DFT results

1. hydroxylated monoclinic HfO2(-111), with 2.3 terminal OH and 2.3 bridging OH per nm², band of the Hf-O stretch of OH bonded to Hf (one mode per cell) at the reacting site before the step O-H* + O-MoO2Cl* → (O)2MoO2* + HCl (earlier: MoO2Cl2 binds at O-H and loses Cl as HCl), 1.3 nm² cell: PBEsol (remark: such values missed their lab check in r2SCAN+rVV10; other bonds also changed, which the equation doesn't show) harmonic frequency ω 516 cm-1
2. gallium nitride (GaN), Li-Sc pair (Li_{Ga}–Sc_{Ga}), charge -2, Cs symmetry, local vibrational mode: the highest of 9, mostly of atoms other than the defect's Li: r2SCAN (remark: may lie within the host's longitudinal optical band) harmonic frequency ω 761 cm-1
3. reaction Ir(acac)(CO)2(g) + 1/2 CH3OH(g) → Ir(s) + Hacac(g) + 1/2 HCHO(g) + 2 CO(g), Hacac: acetylacetone (enol), acac: acetylacetonate: optB88-vdW//rev-vdW-DF2 (remark: this method missed its lab check, putting depositions too far uphill) electronic energy change of the reaction, ΔE 1.73 eV, reaction free energy at 200 °C with each gas at 1 bar 0.12 eV, reaction free energy at 300 °C with each gas at 1 bar -0.18 eV, reaction free energy at 400 °C with each gas at 1 bar -0.47 eV
4. solid Ni(C12H15N2Si)2 (C12H15N2Si has SMILES C[Si](C)(C)[N-]c1cccc2cccnc12), molecular crystal, space group C2/c, 4 formula units per primitive cell: rev-vdW-DF2 D_calc 1.315 g/cm³, lattice repeat distance along the unique axis 14.972 Å
5. reaction HfCp2Cl2(g) + 22/7 SiH2I2(g) → HfSi(s) + 10/7 CpH(g) + SiI4(g) + 10/7 C2H4(g) + 8/7 SiI2(g) + 2 HCl(g): r2SCAN+rVV10//rev-vdW-DF2 (remark: this method missed its lab check, putting depositions too far uphill) electronic energy change of the reaction, ΔE 5.51 eV, reaction free energy at 200 °C with each gas at 1 bar 3.62 eV, reaction free energy at 300 °C with each gas at 1 bar 3.21 eV, reaction free energy at 400 °C with each gas at 1 bar 2.80 eV
6. alpha-cristobalite SiO2 (101) surface carrying 4.9 × 10¹⁴ single silanols/cm², band of the bend of SiH bonded to two N and O (the higher in wavenumber of 2 such; one mode per cell) at the reacting site after the step Hf-O-H* + SiH(NMe2)3 → Hf-O-SiH(NMe2)2* + HNMe2 (earlier: HfCl4 binds at O-H and loses Cl as HCl, then H2O replaces the grafted group's Cl with OH, releasing HCl (three times)), cell area 1.6 nm²: rev-vdW-DF2 (remark: not checked against measurements; the product may have lower forms) integrated IR absorption intensity per cell, polarised along the surface normal 20 km/mol
7. 4H-SiC (space group P63mc), Ca on Si's site, 4H polytype, charge 0, spin 1, on the quasi-cubic site of Si, about Cs symmetry, nucleus: Si with 4 C at 1.86 to 1.91 Å, 1.86 Å from the atom with the most spin, mean of 4 alike: r2SCAN on HSE06 geometries atomic spin population (Voronoi partitioning) 0.001 electrons
8. CH2C(C)C(C)CH2 adsorbed on the Al/Ru-terminated RuAl(110) surface: optB88-vdW//rev-vdW-DF2 (remark: the same calculation in rev-vdW-DF2 missed its lab check) reaction energy of formation from gaseous CH4 and gaseous H2 6.60 eV
9. O-vacancy defect near the interface between Al2O3 and In0.5Ga0.5As(110), 2.3 Å into the amorphous Al2O3 from interface 1, the upper (110) face of In0.5Ga0.5As against Al2O3, total charge +1, reaction: H in the O vacancy → the vacancy + H on a nearby anion: r2SCAN (remark: one path at one site in one model; only H's modes are counted; not checked against measurements) ZPE correction to the forward barrier (H) -0.061 eV, ΔE_ZPE‡ (forward, D) -0.043 eV, zero-point energy correction to the reverse barrier for hydrogen -0.147 eV, zero-point contribution to the barrier of the back reaction with deuterium -0.104 eV, zero-point energy contribution to ΔE of reaction, with hydrogen 0.086 eV, ZPE correction to ΔE_rxn with D in place of H 0.061 eV
10. oxygen vacancy (V_O) in the vicinity of the GeO2/Ge(001) interface, 5.1 Å into the amorphous GeO2 from interface 2, total charge 0, reaction: Ge-Ge + H2O → Ge-OH + H-Ge: r2SCAN (remark: one path at one site in one model; may include a change elsewhere in the stack; not checked against measurements) ΔE = E_final − E_initial -0.62 eV
11. Ru(Me-amd)2(CO)2 adsorbed on Ru(0001) precovered with 5.7 NH per nm², 1.59 nm² cell, Me-amd: N,N'-dimethylacetamidinate: optB88-vdW//rev-vdW-DF2 (remark: the same calculation in rev-vdW-DF2 missed its lab check on clean surfaces) E_ad (negative = bound) -3.28 eV, ΔE_ads relative to the clean surface (positive = weaker adsorption) 1.33 eV
12. monoclinic zirconia (space group P21/c), F-La pair (F_{O}–La_{Zr}), charge +1, spin 1/2, on the O site with 3 Zr at a mean 2.09 Å, about C1 symmetry, nucleus: Zr with 7 O at 2.03 to 2.32 Å, 3.95 Å from the atom with the most spin: r2SCAN on HSE06 geometries (remark: a lower, rearranged state exists; the isotropic part lacks core polarization; in a test radical the isotropic part was over 25% off the all-electron value) ⁹¹Zr anisotropic hyperfine coupling constant b (A∥ = a + 2b) -4.00 MHz
13. clean W(110), surface W atom (bonded to H and 10 W, and to Si of the adsorbate; 0.1 Å above the adsorbate-free surface's top heavy atom; one of 3 alike) beside reacted SiH2 (split into Si (on W) and 2 × H (on W)), surface coverage 0.88 nm⁻²: PBEsol ΔSCF on r2SCAN+rVV10 geometries (remark: its lab check passed, but had no case like this; other products may be lower) binding energy of the W 4f7/2 photoemission line (zero at the Fermi level, calibrated using one measured line) 31.29 eV, W 4f7/2 chemical shift referenced to the substrate's own W 4f7/2 line -0.10 eV
14. molybdenum (Mo) (space group Im-3m), Cl_Mo–S_Mo defect pair, 108-site supercell, 3.09 Å apart on lattice sites 3.15 Å apart, no shared host neighbours: r2SCAN nearest S–Mo separation 2.45 Å, displacement of S from the ideal lattice site 0.57 Å
15. theta-alumina (space group C2/m), Mg-Mg pair (Mg_{Al}–Mg_{Al}), minimum-energy configuration at every charge state: HSE06 (remark: the pair may not be bound; the supercell may bias an open shell's anisotropy; not checked against measurements) min eig(P_ij), elastic dipole tensor, q = -1, E_F − E_VBM = 0 (positive for expansion) 12.2 eV, intermediate principal value of the elastic dipole tensor (positive = expansive) for charge state -1, Fermi level at the VBM 14.0 eV, largest principal value of the elastic dipole tensor in charge state -1 with the Fermi level at the VBM (positive for lattice expansion) 19.0 eV
16. adsorbate-free buckled-dimer Si(100)-p(2×2) surface, one impact of a neutral 25 eV Br atom, normal incidence, impact line 1.79 Å from a top Si atom and 0.84 Å from another Si atom 1.4 Å below the top, slab at 0 K: PBEsol on r2SCAN geometries (remark: not checked against measurements; a longer run might end differently; one trajectory, not a mean) ΔE_lasting = E(relaxed slab with Br) + E(whatever left it, at rest) − E(untouched slab) − E(free Br) -1.82 eV